Calculated properties

Crystal, Symmetry, Case, Functional, Remark, Result
Zn₂Ca₃Si₄, "C2/m, #12", -, MACE-MPA-0 (machine-learned potential), -, ΔEf -0.44 eV/atom
BaN₃Cl, "P2₁/m, #11", "neutral N-on-Cl antisite defect, 30-atom supercell", optB88-vdW, -, net spin magnetic moment per cell 2 μB; largest atomic spin magnetic moment 1.700 μB
Ta₂O₅, "Cmmm, #65", "Na incorporated on the Ta sublattice, on 1 of 8 sublattice sites", HSE06, doubtful, theoretical energy gap between occupied and unoccupied states 1.027 eV; net spin magnetic moment per cell 2 μB
Bi₃GaAg₃S₈, "R-3m, #166", "neutral Ag self-interstitial, 30-atom host supercell, chemical potentials taken from the elemental phases", r2SCAN+D3(BJ)+SOC, doubtful: it includes the strain energy of another functional's geometry, energy of formation -0.64 eV
ZnMgGeSiO₆, "Cc, #9", -, vdW-DF-C09, doubtful, hole effective mass (harmonic mean over directions) 3.474 m0
Ga₄AuSr₂Ge₃, "P-4m2, #115", "neutral Sr self-interstitial, 40-atom supercell", r²SCAN, -, maximum host-atom displacement 3.532 Å
Sc₄Y, "I4/mmm, #139", "neutral Y vacancy, supercell size: 25 atoms, chemical potential limit: Y-rich", r²SCAN, -, energy of formation 1.60 eV
Ga₂Au₂Y, "P4/nmm, #129", "(1 0 0)-oriented surface, 4.3 Å slab", r²SCAN, "doubtful: the cells may differ in a second way, such as a distortion that only some of them made, so their differences needn't come from the stated change", E_surf 1.05 J m-2
chalcopyrite CdGeP₂, -, "Na incorporated on the Cd sublattice, on 1 of 10 sublattice sites", r²SCAN, -, cell parameter a 5.801 Å; lattice parameter c 10.73 Å; mean dopant–neighbour distance over the 4 closest atoms 2.644 Å; lattice volume change on a per-atom basis 0.504 %
TaLiO₂, "P6₃/mmc, #194", "(11-20)-oriented surface, 7.2 Å slab", TASK, -, CBM depth below vacuum 1.98 eV
MgYSc4Se8, R3m, "neutral Sc vacancy (4-fold site), 28-atom cell, from the pure elements", HSE06, doubtful: it includes the strain energy of another functional's geometry, energy of formation 2.71 eV
Al₃Ga₂As₂Sb₃, "R3m, #160", "Sn incorporated on the Al sublattice (next to 3 As and 1 Sb), on 1 of 12 sublattice sites", HSE06, -, theoretical energy gap between occupied and unoccupied states 0.000 eV
Al₃Ti₂, -, "(100)-oriented slab, film thickness ~8 Å, {110}-oriented with respect to the parent cubic axes, Si in place of the outermost Al", HSE06, -, mean density of states in a window of roughly ±0.2 eV centred on EF 0.495 states/eV per atom
Ga₆PdCe, "P4/mmm, #123", "neutral Ce-on-Ga antisite defect (next to 5 Ga), 32-atom supercell", r²SCAN, "doubtful: the cells may be in different spin or electronic states, so their differences needn't come from the stated change", net spin magnetic moment per cell 4.719 μB
Mn₂GeBr₆, "C2/m, #12", "nanosheet, 1-layer-thick film", vdW-DF-C09, -, net spin moment 1.11 Bohr magnetons per atom
Bi₂SSe₂, "C2/m, #12", "Ge incorporated on the Bi sublattice, on 1 of 14 sublattice sites", r²SCAN, -, net spin magnetic moment per cell 1 μB; largest atomic spin magnetic moment 0.161 μB